rhombohedral BiLi2NbS6 (R3, No. 146); SevenNet-l3i5 (machine-learned potential) (remark: without LO-TO splitting); ω_max(Γ) 345 cm^-1
hexagonal Mo2N3Zr (P6_322, No. 182); PET-OMat-S (machine-learned potential); C44 202.4 GPa